Compound & Case & Theory & In-C bond length (4 nearest C atoms) [Å] & In–C stretching force constant for the 4 nearest C neighbors [eV/Å²] \\
\hline
4H-SiC & point defect In$_{\mathrm{Si}}$, 4H, hexagonal Si site, charge state -1 & r2SCAN & 2.12 & 10.7 \\